Simulation summary

compound & space group & method & result & experiment \\
\hline
graphitic zinc(II) oxide & - & r2SCAN & ρ$_{calc}$ 5.95 g/cc; energy relative to the most stable decomposition products 59 meV per atom; cohesive energy of the solid 3.71 eV atom⁻¹ & ZnO (P63mc): cohesive energy = 728.18 kJ/mol (enthalpy of atomisation at 298.15 K); ZnO (zincite, P63mc): density = 5.6 g/cm³ \\
CaAlO(AsO$_{4}$) & C2/c & r²SCAN+rVV10 & ρ$_{calc}$ 4.12 g/cc; energy relative to the most stable decomposition products 23 meV per atom; cohesive energy of the solid 5.54 eV atom⁻¹ & - \\
O1-cobalt dioxide & - & r²SCAN+U & ρ$_{calc}$ 4.80 g/cc & - \\
In$_{2}$Sn$_{2}$S$_{5}$ & Cmc2$_{1}$ & r²SCAN+rVV10 & ρ$_{calc}$ 4.97 g/cc; energy relative to the most stable decomposition products 67 meV per atom; cohesive energy of the solid 3.66 eV atom⁻¹ & - \\
Mg$_{2}$(SO$_{4}$)S & I4$_{1}$/amd & r²SCAN+rVV10 & ρ$_{calc}$ 2.28 g/cc; energy relative to the most stable decomposition products 311 meV per atom; cohesive energy of the solid 4.43 eV atom⁻¹ & - \\
Ni$_{3}$V$_{5}$Te$_{8}$ & Pm & r²SCAN+rVV10 & ρ$_{calc}$ 6.69 g/cc; energy relative to the most stable decomposition products 98 meV per atom; cohesive energy of the solid 4.09 eV atom⁻¹; electronic DOS g(E$_{F}$) 0.38 per eV per atom & - \\
Ti$_{2}$WMn$_{2}$C$_{2}$ & I4/mmm & PBEsol & ρ$_{calc}$ 8.79 g/cc; energy relative to the most stable decomposition products 70 meV per atom; electronic DOS g(E$_{F}$) 0.59 per eV per atom & - \\
Mn$_{3}$C$_{2}$N & P-6m2 & r2SCAN & ρ$_{calc}$ 6.79 g/cc; energy relative to the most stable decomposition products 385 meV per atom; cohesive energy of the solid 4.84 eV atom⁻¹; electronic DOS g(E$_{F}$) 0.20 per eV per atom & - \\
CsRbSrSi4 & P21 & r2SCAN & ρ$_{calc}$ 2.95 g/cc; energy relative to the most stable decomposition products 45 meV per atom; cohesive energy of the solid 3.35 eV atom⁻¹ & - \\
YAg$_{2}$ScO$_{4}$ & Pnnm & r2SCAN & ρ$_{calc}$ 5.69 g/cc; energy relative to the most stable decomposition products 21 meV per atom; cohesive energy of the solid 5.62 eV atom⁻¹ & - \\
AuScS$_{2}$ & R-3m & r²SCAN+rVV10 & ρ$_{calc}$ 5.69 g/cc; cohesive energy of the solid 4.91 eV atom⁻¹ & - \\
ferrous sulfide (FeS) & P4/nmm & PBEsol & ρ$_{calc}$ 4.57 g/cc; energy relative to the most stable decomposition products -56 meV per atom; electronic DOS g(E$_{F}$) 0.48 per eV per atom & density = 4.3 g/cm³ (mackinawite, natural mineral, minor Ni, calculated from X-ray cell) \\
K$_{3}$MnGa$_{2}$O$_{6}$(OH)$_{4}$ & Cm & r2SCAN & ρ$_{calc}$ 2.66 g/cc; energy relative to the most stable decomposition products 40 meV per atom; cohesive energy of the solid 4.06 eV atom⁻¹ & - \\
Sc$_{3}$InN$_{4}$ & P-3m1 & r2SCAN & ρ$_{calc}$ 5.43 g/cc; energy relative to the most stable decomposition products 51 meV per atom; cohesive energy of the solid 5.81 eV atom⁻¹ & - \\
WIr$_{3}$Si$_{4}$ & Pmc2$_{1}$ & r2SCAN & ρ$_{calc}$ 12.63 g/cc; energy relative to the most stable decomposition products 92 meV per atom; cohesive energy of the solid 6.53 eV atom⁻¹; electronic DOS g(E$_{F}$) 0.44 per eV per atom & - \\
PdO2 & Pbcn & r2SCAN & ρ$_{calc}$ 7.33 g/cc; cohesive energy of the solid 3.69 eV atom⁻¹ & PdO2 (rutile, P42/mnm): density = 7.44 g/cm³ (powder, pycnometric) \\
vanadium dioxide(B) & C2/m & r²SCAN+U & ρ$_{calc}$ 4.04 g/cc; energy relative to the most stable decomposition products 8 meV per atom; electronic DOS g(E$_{F}$) 0.25 per eV per atom & density = 4.05 g/cm³ (VO2(B)) \\
Zr2GeO6 & P2/c & r2SCAN & ρ$_{calc}$ 6.00 g/cc; cohesive energy of the solid 6.66 eV atom⁻¹ & - \\
Ca$_{2}$YFe$_{6}$As$_{6}$ & I4/mmm & r2SCAN & ρ$_{calc}$ 5.82 g/cc; energy relative to the most stable decomposition products 64 meV per atom; cohesive energy of the solid 4.15 eV atom⁻¹; electronic DOS g(E$_{F}$) 0.26 per eV per atom & - \\
SnNbO3 & P2/c & r²SCAN+rVV10 & ρ$_{calc}$ 5.97 g/cc; energy relative to the most stable decomposition products 45 meV per atom; cohesive energy of the solid 6.09 eV atom⁻¹; electronic DOS g(E$_{F}$) 0.07 per eV per atom & - \\
Hf3Ti2Co2Pd13 & P4/mmm & r2SCAN & ρ$_{calc}$ 11.83 g/cc; energy relative to the most stable decomposition products 25 meV per atom; cohesive energy of the solid 5.27 eV atom⁻¹; electronic DOS g(E$_{F}$) 0.19 per eV per atom & - \\
La$_{2}$ZnS$_{4}$ & P2$_{1}$/m & r²SCAN+rVV10 & ρ$_{calc}$ 4.78 g/cc; cohesive energy of the solid 5.26 eV atom⁻¹ & - \\
calcium scandate (CaSc$_{2}$O$_{4}$) & Fd-3m & r2SCAN & ρ$_{calc}$ 3.46 g/cc; energy relative to the most stable decomposition products 25 meV per atom; cohesive energy of the solid 6.74 eV atom⁻¹ & CaSc2O4 (Pnma): density = 3.89 g/cm³ \\
ZrO(NO3)2 & P-1 & r²SCAN+rVV10 & ρ$_{calc}$ 3.24 g/cc; energy relative to the most stable decomposition products 7 meV per atom; cohesive energy of the solid 4.86 eV atom⁻¹ & - \\